Computed values

gas-phase reaction Si(OCH3)3(CH2CH2CH3) + SiH3OH → Si(OCH3)2(OSiH3)(CH2CH2CH3) + CH3OH, second reactant: a molecular model of a lone silanol, in its smallest model; surface modeled: silica / transition-state theory with Eckart tunneling on PBE0-D3(BJ)//ωB97X-D3(BJ) (remark: not checked against measurements) / base-10 logarithm of the limiting high-pressure rate constant k_∞ in cm³ molecule⁻¹ s⁻¹ at 100 °C -26.3 / base-10 logarithm of the limiting high-pressure rate constant k_∞ in cm³ molecule⁻¹ s⁻¹ at 200 °C -24.2 / base-10 logarithm of the limiting high-pressure rate constant k_∞ in cm³ molecule⁻¹ s⁻¹ at 300 °C -22.7 / base-10 logarithm of the limiting high-pressure rate constant k_∞ in cm³ molecule⁻¹ s⁻¹ at 400 °C -21.7
gas-phase ligand-exchange reaction SiHCl3 + AlH(CH3)2 → SiH2Cl2 + Al(CH3)2Cl / transition-state theory with Eckart tunneling on r2SCAN-D4//ωB97X-D3(BJ) (remark: not checked against measurements; overstated, as the saddle lies below the reactants) / base-10 logarithm of the limiting high-pressure rate constant k_∞ in cm³ molecule⁻¹ s⁻¹ at 100 °C -13.8 / base-10 logarithm of the limiting high-pressure rate constant k_∞ in cm³ molecule⁻¹ s⁻¹ at 200 °C -14.0 / base-10 logarithm of the limiting high-pressure rate constant k_∞ in cm³ molecule⁻¹ s⁻¹ at 300 °C -14.2 / base-10 logarithm of the limiting high-pressure rate constant k_∞ in cm³ molecule⁻¹ s⁻¹ at 400 °C -14.2
gas-phase reaction SiCl3(CH2CH2CH3) + Si(NH2)(OSiH3)3 → SiCl2(NH2)(CH2CH2CH3) + SiCl(OSiH3)3, second reactant: a molecular model of an amino group on oxide; surface modeled: silicon oxynitride / transition-state theory with Eckart tunneling on PBE0-D3(BJ)//ωB97X-D3(BJ) (remark: not checked against measurements; another path may be far faster) / base-10 logarithm of the limiting high-pressure rate constant k_∞ in cm³ molecule⁻¹ s⁻¹ at 100 °C -25.1 / base-10 logarithm of the limiting high-pressure rate constant k_∞ in cm³ molecule⁻¹ s⁻¹ at 200 °C -23.8 / base-10 logarithm of the limiting high-pressure rate constant k_∞ in cm³ molecule⁻¹ s⁻¹ at 300 °C -22.8 / base-10 logarithm of the limiting high-pressure rate constant k_∞ in cm³ molecule⁻¹ s⁻¹ at 400 °C -22.2
gas-phase reaction SiCl3(CH2CH2CH3) + Si(OSiH3)3 → SiCl2(CH2CH2CH3) + SiCl(OSiH3)3, second reactant: a molecular model of an E′ centre, which is a threefold Si with an unpaired electron; surface modeled: silica / transition-state theory with Eckart tunneling on PBE0-D3(BJ)//ωB97X-D3(BJ) (remark: not checked against measurements) / base-10 logarithm of the limiting high-pressure rate constant k_∞ in cm³ molecule⁻¹ s⁻¹ at 100 °C -23.0 / base-10 logarithm of the limiting high-pressure rate constant k_∞ in cm³ molecule⁻¹ s⁻¹ at 200 °C -21.7 / base-10 logarithm of the limiting high-pressure rate constant k_∞ in cm³ molecule⁻¹ s⁻¹ at 300 °C -20.8 / base-10 logarithm of the limiting high-pressure rate constant k_∞ in cm³ molecule⁻¹ s⁻¹ at 400 °C -20.2
silylation channel of the gas-phase NbF5 + SiH2Cl2 reaction leading to Nb(SiHCl2)F4 + HF / transition-state theory with Eckart tunneling on PW6B95-D3(BJ)//ωB97X-D3(BJ) (remark: not checked against measurements) / base-10 logarithm of the limiting high-pressure rate constant k_∞ in cm³ molecule⁻¹ s⁻¹ at 100 °C -37.0 / base-10 logarithm of the limiting high-pressure rate constant k_∞ in cm³ molecule⁻¹ s⁻¹ at 200 °C -32.2 / base-10 logarithm of the limiting high-pressure rate constant k_∞ in cm³ molecule⁻¹ s⁻¹ at 300 °C -29.1 / base-10 logarithm of the limiting high-pressure rate constant k_∞ in cm³ molecule⁻¹ s⁻¹ at 400 °C -26.8
SiH2Cl2 + (CH3)3CNH2 → SiHCl2NHC(CH3)3 + H2 (gas-phase protonolysis) / transition-state theory with Eckart tunneling on ωB97M-V//ωB97X-D3(BJ) (remark: this method missed its lab check on rates) / base-10 logarithm of the limiting high-pressure rate constant k_∞ in cm³ molecule⁻¹ s⁻¹ at 100 °C -32.8 / base-10 logarithm of the limiting high-pressure rate constant k_∞ in cm³ molecule⁻¹ s⁻¹ at 200 °C -29.3 / base-10 logarithm of the limiting high-pressure rate constant k_∞ in cm³ molecule⁻¹ s⁻¹ at 300 °C -26.9 / base-10 logarithm of the limiting high-pressure rate constant k_∞ in cm³ molecule⁻¹ s⁻¹ at 400 °C -25.1
gas-phase ligand-exchange reaction SiHCl3 + AlCl3 → SiCl4 + AlHCl2 / transition-state theory with Eckart tunneling on PBE0-D3(BJ)//ωB97X-D3(BJ) (remark: not checked against measurements) / base-10 logarithm of the limiting high-pressure rate constant k_∞ in cm³ molecule⁻¹ s⁻¹ at 100 °C -25.2 / base-10 logarithm of the limiting high-pressure rate constant k_∞ in cm³ molecule⁻¹ s⁻¹ at 200 °C -23.0 / base-10 logarithm of the limiting high-pressure rate constant k_∞ in cm³ molecule⁻¹ s⁻¹ at 300 °C -21.6 / base-10 logarithm of the limiting high-pressure rate constant k_∞ in cm³ molecule⁻¹ s⁻¹ at 400 °C -20.6
gas-phase ligand-exchange reaction Ni(CH2CHCH2)2 + AlCl3 → Ni(CH2CHCH2)Cl + Al(CH2CHCH2)Cl2 / transition-state theory with Eckart tunneling on PW6B95-D3(BJ)//ωB97X-D3(BJ) (remark: not checked against measurements; in ωB97M-V at 300 °C it's limited by the products' separation, so only an upper bound; a lower saddle may exist; overstated, as the saddle lies below the reactants) / base-10 logarithm of the limiting high-pressure rate constant k_∞ in cm³ molecule⁻¹ s⁻¹ at 100 °C -22.3 / base-10 logarithm of the limiting high-pressure rate constant k_∞ in cm³ molecule⁻¹ s⁻¹ at 200 °C -19.1 / base-10 logarithm of the limiting high-pressure rate constant k_∞ in cm³ molecule⁻¹ s⁻¹ at 300 °C -17.0 / base-10 logarithm of the limiting high-pressure rate constant k_∞ in cm³ molecule⁻¹ s⁻¹ at 400 °C -15.5
the gas-phase silylation RhCl(PF3)2 + SiH2Cl2 → Rh(SiHCl2)(PF3)2 + HCl / transition-state theory with Eckart tunneling on PBE0-D3(BJ)//ωB97X-D3(BJ) (remark: not checked against measurements; overstated, as the saddle lies below the reactants) / base-10 logarithm of the limiting high-pressure rate constant k_∞ in cm³ molecule⁻¹ s⁻¹ at 100 °C -13.4 / base-10 logarithm of the limiting high-pressure rate constant k_∞ in cm³ molecule⁻¹ s⁻¹ at 200 °C -13.3 / base-10 logarithm of the limiting high-pressure rate constant k_∞ in cm³ molecule⁻¹ s⁻¹ at 300 °C -13.5 / base-10 logarithm of the limiting high-pressure rate constant k_∞ in cm³ molecule⁻¹ s⁻¹ at 400 °C -13.7
gas-phase abstraction Rh(acac)(cod) + OH → Rh(CH3C(O)CHC(CH2)O)(cod) + H2O, acac: acetylacetonate, cod: 1,5-cyclooctadiene / transition-state theory with Eckart tunneling on ωB97M-V//ωB97X-D3(BJ) (remark: not checked against measurements; part of the path wasn't followed, so the barrier may be higher; overstated, as the saddle lies below the reactants) / base-10 logarithm of the limiting high-pressure rate constant k_∞ in cm³ molecule⁻¹ s⁻¹ at 100 °C -12.4 / base-10 logarithm of the limiting high-pressure rate constant k_∞ in cm³ molecule⁻¹ s⁻¹ at 200 °C -12.7 / base-10 logarithm of the limiting high-pressure rate constant k_∞ in cm³ molecule⁻¹ s⁻¹ at 300 °C -12.9 / base-10 logarithm of the limiting high-pressure rate constant k_∞ in cm³ molecule⁻¹ s⁻¹ at 400 °C -13.0
Zn(C2H5)2 + HI → Zn(C2H5)I + C2H6 (gas-phase protonolysis) / transition-state theory with Eckart tunneling on r2SCAN-D4//ωB97X-D3(BJ) (remark: the same calculation in ωB97M-V missed its lab check on rates) / base-10 logarithm of the limiting high-pressure rate constant k_∞ in cm³ molecule⁻¹ s⁻¹ at 100 °C -13.2 / base-10 logarithm of the limiting high-pressure rate constant k_∞ in cm³ molecule⁻¹ s⁻¹ at 200 °C -13.2 / base-10 logarithm of the limiting high-pressure rate constant k_∞ in cm³ molecule⁻¹ s⁻¹ at 300 °C -13.2 / base-10 logarithm of the limiting high-pressure rate constant k_∞ in cm³ molecule⁻¹ s⁻¹ at 400 °C -13.2
gas-phase abstraction Ni(tmeda)Cl2 + CH3 → Ni(CH3N(CH3)CH2CHN(CH3)CH3)Cl2 + CH4, tmeda: tetramethylethylenediamine / transition-state theory with Eckart tunneling on PBE0-D3(BJ)//ωB97X-D3(BJ) (remark: not checked against measurements; spin-contaminated) / base-10 logarithm of the limiting high-pressure rate constant k_∞ in cm³ molecule⁻¹ s⁻¹ at 100 °C -16.5 / base-10 logarithm of the limiting high-pressure rate constant k_∞ in cm³ molecule⁻¹ s⁻¹ at 200 °C -16.0 / base-10 logarithm of the limiting high-pressure rate constant k_∞ in cm³ molecule⁻¹ s⁻¹ at 300 °C -15.6 / base-10 logarithm of the limiting high-pressure rate constant k_∞ in cm³ molecule⁻¹ s⁻¹ at 400 °C -15.2
gas-phase protolysis CoCp(CO)2 + HI → CoI(CO)2 + CpH / transition-state theory with Eckart tunneling on PW6B95-D3(BJ)//ωB97X-D3(BJ) (remark: the same calculation in ωB97M-V missed its lab check on rates; needs a change of spin, so may be far slower) / log10 of the high-pressure-limit rate constant (cm³ molecule⁻¹ s⁻¹) for the triplet pathway at 100 °C -20.3 / log10 of the high-pressure-limit rate constant (cm³ molecule⁻¹ s⁻¹) for the triplet pathway at 200 °C -18.6 / log10 of the high-pressure-limit rate constant (cm³ molecule⁻¹ s⁻¹) for the triplet pathway at 300 °C -17.4 / log10 of the high-pressure-limit rate constant (cm³ molecule⁻¹ s⁻¹) for the triplet pathway at 400 °C -16.6
gas-phase ligand-exchange reaction WCl6 + Al(C2H5)3 → W(C2H5)Cl5 + Al(C2H5)2Cl / transition-state theory with Eckart tunneling on PW6B95-D3(BJ)//ωB97X-D3(BJ) (remark: not checked against measurements) / base-10 logarithm of the limiting high-pressure rate constant k_∞ in cm³ molecule⁻¹ s⁻¹ at 100 °C -22.5 / base-10 logarithm of the limiting high-pressure rate constant k_∞ in cm³ molecule⁻¹ s⁻¹ at 200 °C -21.1 / base-10 logarithm of the limiting high-pressure rate constant k_∞ in cm³ molecule⁻¹ s⁻¹ at 300 °C -20.1 / base-10 logarithm of the limiting high-pressure rate constant k_∞ in cm³ molecule⁻¹ s⁻¹ at 400 °C -19.4
the gas-phase protolysis WH2Cp2 + N2H4 → WH2(NH2NH)Cp + CpH / transition-state theory with Eckart tunneling on PW6B95-D3(BJ)//ωB97X-D3(BJ) (remark: the same calculation in ωB97M-V missed its lab check on rates) / base-10 logarithm of the limiting high-pressure rate constant k_∞ in cm³ molecule⁻¹ s⁻¹ at 100 °C -36.7 / base-10 logarithm of the limiting high-pressure rate constant k_∞ in cm³ molecule⁻¹ s⁻¹ at 200 °C -32.0 / base-10 logarithm of the limiting high-pressure rate constant k_∞ in cm³ molecule⁻¹ s⁻¹ at 300 °C -28.9 / base-10 logarithm of the limiting high-pressure rate constant k_∞ in cm³ molecule⁻¹ s⁻¹ at 400 °C -26.7
gas-phase ligand exchange Nb((CH3)3CN)(N(CH3)2)3 + BH3 → NbH((CH3)3CN)(N(CH3)2)2 + BH2N(CH3)2 / transition-state theory with Eckart tunneling on PBE0-D3(BJ)//ωB97X-D3(BJ) (remark: not checked against measurements; in ωB97M-V at 300 °C it's limited by collisions, so only an upper bound; overstated, as the saddle lies below the reactants; a second search found a slower path, over a saddle) / base-10 logarithm of the limiting high-pressure rate constant k_∞ in cm³ molecule⁻¹ s⁻¹ at 100 °C -9.2 / base-10 logarithm of the limiting high-pressure rate constant k_∞ in cm³ molecule⁻¹ s⁻¹ at 200 °C -9.2 / base-10 logarithm of the limiting high-pressure rate constant k_∞ in cm³ molecule⁻¹ s⁻¹ at 300 °C -9.1 / base-10 logarithm of the limiting high-pressure rate constant k_∞ in cm³ molecule⁻¹ s⁻¹ at 400 °C -9.1
gas-phase reaction Si(CH3)3(N(CH3)2) + SiH3NHSiH3 → Si(CH3)3(N(SiH3)2) + HN(CH3)2, second reactant: a molecular model of an imide bridge; surface modeled: silicon nitride / transition-state theory with Eckart tunneling on ωB97M-V//ωB97X-D3(BJ) (remark: not checked against measurements) / base-10 logarithm of the limiting high-pressure rate constant k_∞ in cm³ molecule⁻¹ s⁻¹ at 100 °C -31.9 / base-10 logarithm of the limiting high-pressure rate constant k_∞ in cm³ molecule⁻¹ s⁻¹ at 200 °C -28.7 / base-10 logarithm of the limiting high-pressure rate constant k_∞ in cm³ molecule⁻¹ s⁻¹ at 300 °C -26.6 / base-10 logarithm of the limiting high-pressure rate constant k_∞ in cm³ molecule⁻¹ s⁻¹ at 400 °C -25.2
gas-phase ligand exchange Rh(hfac)(CO)2 + AlH3 → RhH(CO)2 + AlH2(hfac), hfac: hexafluoroacetylacetonate / transition-state theory with Eckart tunneling on PW6B95-D3(BJ)//ωB97X-D3(BJ) (remark: not checked against measurements; in ωB97M-V at 300 °C it's limited by collisions, so only an upper bound; overstated, as the saddle lies below the reactants; the pair may be trapped as a complex) / base-10 logarithm of the limiting high-pressure rate constant k_∞ in cm³ molecule⁻¹ s⁻¹ at 100 °C -9.4 / base-10 logarithm of the limiting high-pressure rate constant k_∞ in cm³ molecule⁻¹ s⁻¹ at 200 °C -9.3 / base-10 logarithm of the limiting high-pressure rate constant k_∞ in cm³ molecule⁻¹ s⁻¹ at 300 °C -9.3 / base-10 logarithm of the limiting high-pressure rate constant k_∞ in cm³ molecule⁻¹ s⁻¹ at 400 °C -9.2
silylation channel of the gas-phase GeCl4 + Si2H6 reaction leading to GeCl3SiH3 + SiH3Cl / transition-state theory with Eckart tunneling on r2SCAN-D4//ωB97X-D3(BJ) (remark: not checked against measurements) / base-10 logarithm of the limiting high-pressure rate constant k_∞ in cm³ molecule⁻¹ s⁻¹ at 100 °C -43.5 / base-10 logarithm of the limiting high-pressure rate constant k_∞ in cm³ molecule⁻¹ s⁻¹ at 200 °C -37.2 / base-10 logarithm of the limiting high-pressure rate constant k_∞ in cm³ molecule⁻¹ s⁻¹ at 300 °C -33.1 / base-10 logarithm of the limiting high-pressure rate constant k_∞ in cm³ molecule⁻¹ s⁻¹ at 400 °C -30.2
gas-phase reaction HfCpCl3 + cyclo[OSiH2OSiH2OSiH2OSiH2] → Hf(OSiH2OSiH2OSiH2OSiH2(cyclo[CHCHCHCHCH]))Cl3, second reactant: a molecular model of a siloxane ring of four Si; surface modeled: silica / transition-state theory with Eckart tunneling on r2SCAN-D4//ωB97X-D3(BJ) (remark: not checked against measurements; another of the model's groups binds in the highest saddle, which may lie too low) / base-10 logarithm of the limiting high-pressure rate constant k_∞ in cm³ molecule⁻¹ s⁻¹ at 100 °C -41.5 / base-10 logarithm of the limiting high-pressure rate constant k_∞ in cm³ molecule⁻¹ s⁻¹ at 200 °C -36.4 / base-10 logarithm of the limiting high-pressure rate constant k_∞ in cm³ molecule⁻¹ s⁻¹ at 300 °C -33.0 / base-10 logarithm of the limiting high-pressure rate constant k_∞ in cm³ molecule⁻¹ s⁻¹ at 400 °C -30.5
gas-phase reaction MoO2Br2 + Si(OSiH3)3 → MoO2Br + SiBr(OSiH3)3, second reactant: a molecular model of an E′ centre, which is a threefold Si with an unpaired electron; surface modeled: silica / transition-state theory with Eckart tunneling on ωB97M-V//ωB97X-D3(BJ) (remark: not checked against measurements; the pair has a much lower bound form, so the molecule may stay on the site instead; part of the path wasn't followed, so the barrier may be higher; overstated, as the saddle lies below the reactants; another path may be far faster) / base-10 logarithm of the limiting high-pressure rate constant k_∞ in cm³ molecule⁻¹ s⁻¹ at 100 °C -15.7 / base-10 logarithm of the limiting high-pressure rate constant k_∞ in cm³ molecule⁻¹ s⁻¹ at 200 °C -15.9 / base-10 logarithm of the limiting high-pressure rate constant k_∞ in cm³ molecule⁻¹ s⁻¹ at 300 °C -16.0 / base-10 logarithm of the limiting high-pressure rate constant k_∞ in cm³ molecule⁻¹ s⁻¹ at 400 °C -16.0
gas-phase ligand exchange Ir(acac)(CO)2 + AlH3 → IrH(CO)2 + AlH2(acac), acac: acetylacetonate / transition-state theory with Eckart tunneling on ωB97M-V//ωB97X-D3(BJ) (remark: not checked against measurements; in ωB97M-V at 300 °C it's limited by collisions, so only an upper bound; part of the path wasn't followed, so the barrier may be higher; overstated, as the saddle lies below the reactants) / base-10 logarithm of the limiting high-pressure rate constant k_∞ in cm³ molecule⁻¹ s⁻¹ at 100 °C -9.4 / base-10 logarithm of the limiting high-pressure rate constant k_∞ in cm³ molecule⁻¹ s⁻¹ at 200 °C -9.3 / base-10 logarithm of the limiting high-pressure rate constant k_∞ in cm³ molecule⁻¹ s⁻¹ at 300 °C -9.4 / base-10 logarithm of the limiting high-pressure rate constant k_∞ in cm³ molecule⁻¹ s⁻¹ at 400 °C -9.7
the gas-phase ligand exchange Al(CH3CH(CH3)O)(CH3)2 + SiH3N(CH3)2 → Al(CH3CH(CH3)O)(N(CH3)2)(CH3) + SiH3CH3 / transition-state theory with Eckart tunneling on PBE0-D3(BJ)//ωB97X-D3(BJ) (remark: not checked against measurements) / base-10 logarithm of the limiting high-pressure rate constant k_∞ in cm³ molecule⁻¹ s⁻¹ at 100 °C -19.0 / base-10 logarithm of the limiting high-pressure rate constant k_∞ in cm³ molecule⁻¹ s⁻¹ at 200 °C -18.7 / base-10 logarithm of the limiting high-pressure rate constant k_∞ in cm³ molecule⁻¹ s⁻¹ at 300 °C -18.5 / base-10 logarithm of the limiting high-pressure rate constant k_∞ in cm³ molecule⁻¹ s⁻¹ at 400 °C -18.3
silylation channel of the gas-phase IrCl3 + Si2H6 reaction leading to Ir(SiH3)Cl2 + SiH3Cl / transition-state theory with Eckart tunneling on ωB97M-V//ωB97X-D3(BJ) (remark: not checked against measurements; overstated, as the saddle lies below the reactants; strong spin-orbit coupling is left out) / base-10 logarithm of the limiting high-pressure rate constant k_∞ in cm³ molecule⁻¹ s⁻¹ at 100 °C -9.5 / base-10 logarithm of the limiting high-pressure rate constant k_∞ in cm³ molecule⁻¹ s⁻¹ at 200 °C -9.9 / base-10 logarithm of the limiting high-pressure rate constant k_∞ in cm³ molecule⁻¹ s⁻¹ at 300 °C -10.6 / base-10 logarithm of the limiting high-pressure rate constant k_∞ in cm³ molecule⁻¹ s⁻¹ at 400 °C -11.1
the gas-phase abstraction TiF4 + SiCl3 → TiF3 + SiCl3F / transition-state theory with Eckart tunneling on CCSD(T)//ωB97X-D3(BJ) (remark: not checked against measurements; its basis overbinds saddles with such heavy atoms, so the barrier is probably too low) / base-10 logarithm of the limiting high-pressure rate constant k_∞ in cm³ molecule⁻¹ s⁻¹ at 100 °C -19.8 / base-10 logarithm of the limiting high-pressure rate constant k_∞ in cm³ molecule⁻¹ s⁻¹ at 200 °C -18.6 / base-10 logarithm of the limiting high-pressure rate constant k_∞ in cm³ molecule⁻¹ s⁻¹ at 300 °C -17.8 / base-10 logarithm of the limiting high-pressure rate constant k_∞ in cm³ molecule⁻¹ s⁻¹ at 400 °C -17.2
gas-phase ligand-exchange reaction MoO2Cl2 + Zn(C2H5)2 → MoO2(C2H5)Cl + Zn(C2H5)Cl / transition-state theory with Eckart tunneling on r2SCAN-D4//ωB97X-D3(BJ) (remark: not checked against measurements) / base-10 logarithm of the limiting high-pressure rate constant k_∞ in cm³ molecule⁻¹ s⁻¹ at 100 °C -15.8 / base-10 logarithm of the limiting high-pressure rate constant k_∞ in cm³ molecule⁻¹ s⁻¹ at 200 °C -15.8 / base-10 logarithm of the limiting high-pressure rate constant k_∞ in cm³ molecule⁻¹ s⁻¹ at 300 °C -15.8 / base-10 logarithm of the limiting high-pressure rate constant k_∞ in cm³ molecule⁻¹ s⁻¹ at 400 °C -15.8
gas-phase reaction Si(OCH3)3(CH2CH2CH3) + HOSiH2OSiH2OH → Si(OCH3)2(CH2CH2CH3)(OSiH2OSiH2OH) + CH3OH, path: proton relay through the neighboring OH; second reactant: a molecular model of a pair of neighbouring silanols; surface modeled: silica / transition-state theory with Eckart tunneling on PW6B95-D3(BJ)//ωB97X-D3(BJ) (remark: not checked against measurements; the direct proton transfer may be lower) / base-10 logarithm of the limiting high-pressure rate constant k_∞ in cm³ molecule⁻¹ s⁻¹ at 100 °C -29.6 / base-10 logarithm of the limiting high-pressure rate constant k_∞ in cm³ molecule⁻¹ s⁻¹ at 200 °C -27.4 / base-10 logarithm of the limiting high-pressure rate constant k_∞ in cm³ molecule⁻¹ s⁻¹ at 300 °C -25.9 / base-10 logarithm of the limiting high-pressure rate constant k_∞ in cm³ molecule⁻¹ s⁻¹ at 400 °C -24.8
gas-phase ligand-exchange reaction SiH2Cl2 + AlI3 → SiH2ClI + AlClI2 / transition-state theory with Eckart tunneling on PW6B95-D3(BJ)//ωB97X-D3(BJ) (remark: not checked against measurements) / base-10 logarithm of the limiting high-pressure rate constant k_∞ in cm³ molecule⁻¹ s⁻¹ at 100 °C -20.0 / base-10 logarithm of the limiting high-pressure rate constant k_∞ in cm³ molecule⁻¹ s⁻¹ at 200 °C -19.0 / base-10 logarithm of the limiting high-pressure rate constant k_∞ in cm³ molecule⁻¹ s⁻¹ at 300 °C -18.2 / base-10 logarithm of the limiting high-pressure rate constant k_∞ in cm³ molecule⁻¹ s⁻¹ at 400 °C -17.7
gas-phase reaction between SiCl(CH3)3 and SiCl2 yielding the insertion product CH3Si(CH3)2SiCl3 / transition-state theory with Eckart tunneling on CCSD(T)//ωB97X-D3(BJ) (remark: the same calculation in ωB97M-V missed its lab check on rates; may be far slower at low pressure) / base-10 logarithm of the limiting high-pressure rate constant k_∞ in cm³ molecule⁻¹ s⁻¹ at 100 °C -23.5 / base-10 logarithm of the limiting high-pressure rate constant k_∞ in cm³ molecule⁻¹ s⁻¹ at 200 °C -21.8 / base-10 logarithm of the limiting high-pressure rate constant k_∞ in cm³ molecule⁻¹ s⁻¹ at 300 °C -20.6 / base-10 logarithm of the limiting high-pressure rate constant k_∞ in cm³ molecule⁻¹ s⁻¹ at 400 °C -19.7
the gas-phase silylation Ni(acac)2 + SiH4 → Ni(SiH3)(acac) + Hacac, Hacac: acetylacetone (enol), acac: acetylacetonate / transition-state theory with Eckart tunneling on PW6B95-D3(BJ)//ωB97X-D3(BJ) (ωB97X-V for some structures) (remark: not checked against measurements; a ground state's spin is unsure) / base-10 logarithm of the limiting high-pressure rate constant k_∞ in cm³ molecule⁻¹ s⁻¹ at 100 °C -33.3 / base-10 logarithm of the limiting high-pressure rate constant k_∞ in cm³ molecule⁻¹ s⁻¹ at 200 °C -29.0 / base-10 logarithm of the limiting high-pressure rate constant k_∞ in cm³ molecule⁻¹ s⁻¹ at 300 °C -26.1 / base-10 logarithm of the limiting high-pressure rate constant k_∞ in cm³ molecule⁻¹ s⁻¹ at 400 °C -24.1
Pt(CH2CHCH2)2 + N2H4 → Pt(CH2CHCH2)(NH2NH) + CH3CHCH2 (gas-phase protonolysis) / transition-state theory with Eckart tunneling on PBE0-D3(BJ)//ωB97X-D3(BJ) (remark: the same calculation in ωB97M-V missed its lab check on rates) / base-10 logarithm of the limiting high-pressure rate constant k_∞ in cm³ molecule⁻¹ s⁻¹ at 100 °C -20.9 / base-10 logarithm of the limiting high-pressure rate constant k_∞ in cm³ molecule⁻¹ s⁻¹ at 200 °C -19.5 / base-10 logarithm of the limiting high-pressure rate constant k_∞ in cm³ molecule⁻¹ s⁻¹ at 300 °C -18.5 / base-10 logarithm of the limiting high-pressure rate constant k_∞ in cm³ molecule⁻¹ s⁻¹ at 400 °C -17.8
the gas-phase insertion SiH2Cl2 + SiF2 → SiHCl2SiHF2 / transition-state theory with Eckart tunneling on PW6B95-D3(BJ)//ωB97X-D3(BJ) (remark: the same calculation in ωB97M-V missed its lab check on rates; may be far slower at low pressure) / base-10 logarithm of the limiting high-pressure rate constant k_∞ in cm³ molecule⁻¹ s⁻¹ at 100 °C -28.7 / base-10 logarithm of the limiting high-pressure rate constant k_∞ in cm³ molecule⁻¹ s⁻¹ at 200 °C -25.6 / base-10 logarithm of the limiting high-pressure rate constant k_∞ in cm³ molecule⁻¹ s⁻¹ at 300 °C -23.6 / base-10 logarithm of the limiting high-pressure rate constant k_∞ in cm³ molecule⁻¹ s⁻¹ at 400 °C -22.2